Calculated properties

[HSE06 on r2SCAN geometries] glassy InGaZnO₄, O atom (neighbours Ga at 1.92 Å (which has 4 O), In at 2.12 Å (5 O), Zn at 2.19 Å (4 O), In at 2.29 Å (4 O); 2.54 Å from the defect) at an O vacancy holding one H (charge -1; as H on metal; the missing O was bonded to 3 In and 1 Zn; nearest metals In at 1.7 Å, Zn at 1.7 Å, In at 2.1 Å, In at 2.5 Å and Ga at 3.6 Å) (remark: such values missed their lab check; a learned potential made the glass; it may ionize in a larger cell; metals trap two of the electrons, and in HSE06 such forms are almost never as stable as charge +1): quadrupole coupling C_Q of ¹⁷O = 3.20 MHz, field-gradient asymmetry η = 0.50
[HSE06 on r2SCAN geometries] amorphous In-Ga-Zn oxide (In:Ga:Zn = 1:4:1), O atom (bonded to 1 In and 2 Ga; 2.67 Å from the defect) at an O vacancy holding one H (charge +1; as H on metal; the missing O was bonded to 1 In and 2 Ga; nearest metals Ga at 2.0 Å, In at 2.1 Å, Ga at 2.2 Å, Ga at 3.1 Å and In at 3.6 Å) (remark: such values missed their lab check; a learned potential made the glass): quadrupole coupling C_Q of ¹⁷O = 5.13 MHz
[r2SCAN meta-GGA] amorphous In-Ga oxide (In:Ga = 2:1), O atom (bonded to 4 In; 3.82 Å from the defect) at interstitial H (charge +1; as a hydroxyl; nearest metals In at 2.5 Å, In at 2.5 Å, In at 2.6 Å, In at 2.9 Å and Ga at 3.0 Å) (remark: such values missed their lab check; a learned potential made the glass): quadrupole coupling C_Q of ¹⁷O = 4.56 MHz, field-gradient asymmetry η = 0.39
[HSE06 on r2SCAN geometries] amorphous In-Zn oxide (In:Zn = 1:2), O atom (bonded to 2 In and 2 Zn; 3.46 Å from the defect) at interstitial H (charge +1; as a hydroxyl; nearest metals Zn at 2.5 Å, Zn at 2.5 Å, Zn at 2.7 Å, Zn at 2.7 Å and In at 2.8 Å) (remark: such values missed their lab check; a learned potential made the glass): quadrupole coupling C_Q of ¹⁷O = 1.84 MHz
[r2SCAN meta-GGA] indium zinc oxide (amorphous, 5 In per 1 Zn), O atom (bonded to 2 In and 2 Zn at 2.00 to 2.50 Å), undefected host, quenched structure no. 7 (remark: such values missed their lab check; a learned potential made the glass): quadrupole coupling C_Q of ¹⁷O = 2.65 MHz, field-gradient asymmetry η = 0.54
[HSE06 on r2SCAN geometries] a-InGaZnO (In:Ga:Zn = 3:1:1), O atom (bonded to 3 In and 1 Zn; 2.84 Å from the defect) at an O vacancy (charge 0; the missing O was bonded to 2 In and 2 Zn; nearest metals Zn at 1.6 Å, Zn at 1.8 Å, In at 1.8 Å, In at 2.5 Å and Zn at 3.7 Å) (remark: such values missed their lab check; a learned potential made the glass): quadrupole coupling C_Q of ¹⁷O = 2.96 MHz
[r2SCAN meta-GGA] indium gallium oxide (amorphous, 3 In per 1 Ga), O atom (bonded to 4 In at 2.06 to 2.26 Å), undefected host, quenched structure no. 7 (remark: such values missed their lab check; a learned potential made the glass): quadrupole coupling C_Q of ¹⁷O = 2.42 MHz, field-gradient asymmetry η = 0.35
[HSE06 on r2SCAN geometries] gallium zinc oxide (amorphous, 1 Ga per 5 Zn), O atom (bonded to 4 Zn; 3.57 Å from the defect) at interstitial H (charge +1; as a hydroxyl; nearest metals Zn at 2.4 Å, Zn at 2.5 Å, Zn at 2.6 Å, Zn at 2.8 Å and Zn at 2.8 Å) (remark: such values missed their lab check; a learned potential made the glass): quadrupole coupling C_Q of ¹⁷O = -2.43 MHz
[HSE06 on r2SCAN geometries] indium gallium oxide (amorphous, 1 In per 1 Ga), O atom (bonded to 3 In at 2.10 to 2.14 Å), undefected host, quenched structure no. 7 (remark: such values missed their lab check; a learned potential made the glass): quadrupole coupling C_Q of ¹⁷O = 5.56 MHz
[LAK on r2SCAN geometries] gallium zinc oxide (amorphous, 5 Ga per 1 Zn), O atom (of a hydroxyl; neighbours Ga at 2.08 Å (which has 6 O), Zn at 2.08 Å (3 O), Ga at 2.18 Å (5 O); H at 0.997 Å; 1.0 Å from the defect) at interstitial H (charge -1; as a hydroxyl; nearest metals Zn at 2.2 Å, Ga at 2.6 Å, Ga at 2.7 Å, Ga at 2.8 Å and Ga at 2.9 Å) (remark: such values missed their lab check; a learned potential made the glass; metals trap two of the electrons; includes a lasting rearrangement of the glass): quadrupole coupling C_Q of ¹⁷O = -4.59 MHz, field-gradient asymmetry η = 0.30
[HSE06 on r2SCAN geometries] amorphous In-Ga oxide (In:Ga = 1:5), O atom (bonded to 3 Ga; 2.87 Å from the defect) at interstitial H (charge -1; as H on metal; nearest metals Ga at 1.6 Å, In at 2.3 Å, Ga at 3.0 Å, In at 3.1 Å and Ga at 3.2 Å) (remark: such values missed their lab check; a learned potential made the glass; usually not the lowest form at this charge): quadrupole coupling C_Q of ¹⁷O = 5.21 MHz
[HSE06 on r2SCAN geometries] a-InGaZnO (In:Ga:Zn = 1:3:6), O atom (bonded to 1 In and 2 Ga; 3.83 Å from the defect) at an O vacancy (charge 0; the missing O was bonded to 1 Ga and 3 Zn; nearest metals Zn at 1.5 Å, Ga at 2.2 Å, Zn at 2.4 Å, Zn at 2.6 Å and Ga at 3.1 Å) (remark: such values missed their lab check; a learned potential made the glass; it may ionize in a larger cell): quadrupole coupling C_Q of ¹⁷O = 5.02 MHz
[LAK on r2SCAN geometries] a-InGaZnO (In:Ga:Zn = 3:2:1), O atom (bonded to 3 In and 1 Ga; 3.98 Å from the defect) at an O vacancy with one H 6.8 Å away (charge +1; as H on metal; the missing O was bonded to 2 In, 1 Ga and 1 Zn; the metals nearest to the vacant site are Zn at 1.9 Å, In at 1.9 Å, Ga at 2.3 Å, In at 2.5 Å and In at 3.4 Å) (remark: such values missed their lab check; a learned potential made the glass; includes a lasting rearrangement of the glass): quadrupole coupling C_Q of ¹⁷O = 1.93 MHz
[HSE06 on r2SCAN geometries] a-InGaZnO (In:Ga:Zn = 1:2:1), O atom (bonded to 1 In, 2 Ga and 1 Zn; 3.22 Å from the defect) at an O vacancy holding one H (charge +1; as H on metal; the missing O was bonded to 1 In and 2 Ga; nearest metals Ga at 1.7 Å, In at 2.7 Å, Ga at 2.9 Å, Ga at 3.0 Å and Zn at 3.1 Å) (remark: such values missed their lab check; a learned potential made the glass): quadrupole coupling C_Q of ¹⁷O = 1.91 MHz
[r2SCAN meta-GGA] a-InGaZnO (In:Ga:Zn = 2:3:1), O atom (bonded to 1 In, 1 Ga and 1 Zn; 2.85 Å from the defect) at an O vacancy (charge 0; the missing O was bonded to 2 Ga and 1 Zn; nearest metals Ga at 1.5 Å, Zn at 1.8 Å, In at 2.5 Å, Ga at 3.0 Å and Zn at 3.2 Å) (remark: such values missed their lab check; a learned potential made the glass): quadrupole coupling C_Q of ¹⁷O = 5.82 MHz, field-gradient asymmetry η = 0.42
[LAK on r2SCAN geometries] glassy Ga₂O₃, O atom (bonded to 3 Ga; 3.63 Å from the defect) (the higher in coupling of 2 such) at an O vacancy (charge +2; the missing O was bonded to 3 Ga; nearest metals Ga at 1.7 Å, Ga at 2.1 Å, Ga at 2.8 Å, Ga at 3.1 Å and Ga at 3.6 Å) (remark: such values missed their lab check; a learned potential made the glass; includes a lasting rearrangement of the glass): quadrupole coupling C_Q of ¹⁷O = 5.99 MHz
[LAK on r2SCAN geometries] gallium zinc oxide (amorphous, 1 Ga per 2 Zn), O atom (bonded to 1 Ga and 2 Zn; 2.92 Å from the defect) at an O vacancy (charge +2; the missing O was bonded to 1 Ga and 2 Zn; nearest metals Zn at 1.7 Å, Ga at 2.6 Å, Zn at 3.1 Å, Zn at 3.2 Å and Ga at 3.3 Å) (remark: such values missed their lab check; a learned potential made the glass): quadrupole coupling C_Q of ¹⁷O = 3.21 MHz
[HSE06 on r2SCAN geometries] gallium zinc oxide (amorphous, 2 Ga per 1 Zn), O atom (bonded to 2 Ga and 1 Zn; 3.71 Å from the defect) at interstitial H (charge +1; as a hydroxyl; nearest metals Ga at 2.3 Å, Zn at 2.6 Å, Zn at 2.6 Å, Ga at 3.0 Å and Zn at 3.3 Å) (remark: such values missed their lab check; a learned potential made the glass): quadrupole coupling C_Q of ¹⁷O = 4.65 MHz
[HSE06 on r2SCAN geometries] indium zinc oxide (amorphous, 1 In per 1 Zn), O atom (bonded to 3 In and 1 Zn; 3.04 Å from the defect) at interstitial H (charge +1; as a hydroxyl; nearest metals In at 2.6 Å, In at 2.7 Å, In at 2.7 Å, In at 2.8 Å and In at 2.9 Å) (remark: such values missed their lab check; a learned potential made the glass): quadrupole coupling C_Q of ¹⁷O = 4.50 MHz
[HSE06 on r2SCAN geometries] amorphous In-Zn oxide (In:Zn = 1:3), O atom (bonded to 1 In and 3 Zn at 1.91 to 2.19 Å), defect-free, quenched sample 6 (remark: such values missed their lab check; a learned potential made the glass): quadrupole coupling C_Q of ¹⁷O = 2.22 MHz
[HSE06 on r2SCAN geometries] amorphous In-Ga-Zn oxide (In:Ga:Zn = 1:1:2), O atom (bonded to 4 Zn; 3.14 Å from the defect) at an O vacancy holding one H (charge -1; as H on metal; the missing O was bonded to 1 In, 1 Ga and 2 Zn; nearest metals In at 2.0 Å, Zn at 2.0 Å, Zn at 2.1 Å, Ga at 2.2 Å and Zn at 3.4 Å) (remark: such values missed their lab check; a learned potential made the glass; metals trap two of the electrons, and in HSE06 such forms are almost never as stable as charge +1): quadrupole coupling C_Q of ¹⁷O = -1.23 MHz
[r2SCAN meta-GGA] a-InGaZnO (In:Ga:Zn = 4:2:3), O atom (bonded to 2 In and 1 Ga; 3.62 Å from the defect) at an O vacancy holding one H (charge -1; as H on metal; the missing O was bonded to 2 In and 2 Zn; nearest metals In at 1.7 Å, In at 2.1 Å, Zn at 2.3 Å, Zn at 2.3 Å and In at 3.2 Å) (remark: such values missed their lab check; a learned potential made the glass; metals trap two of the electrons, and in HSE06 such forms are almost never as stable as charge +1): quadrupole coupling C_Q of ¹⁷O = -3.51 MHz, field-gradient asymmetry η = 0.64
[LAK on r2SCAN geometries] a-InGaZnO (In:Ga:Zn = 5:1:6), O atom (bonded to 4 Zn; 3.21 Å from the defect) at an O vacancy holding one H (charge +1; as H on metal; the missing O was bonded to 2 In and 2 Zn; nearest metals Zn at 1.7 Å, In at 2.0 Å, In at 2.6 Å, Zn at 2.8 Å and Zn at 3.0 Å) (remark: such values missed their lab check; a learned potential made the glass): quadrupole coupling C_Q of ¹⁷O = 2.39 MHz
[HSE06 on r2SCAN geometries] a-InGaZnO (In:Ga:Zn = 1:1:4), O atom (bonded to 1 In and 3 Zn; 3.47 Å from the defect) at an O vacancy (charge 0; the missing O was bonded to 3 Zn; nearest metals Zn at 1.6 Å, Zn at 1.7 Å, Zn at 2.1 Å, Zn at 3.0 Å and Zn at 3.0 Å) (remark: such values missed their lab check; a learned potential made the glass): quadrupole coupling C_Q of ¹⁷O = 2.35 MHz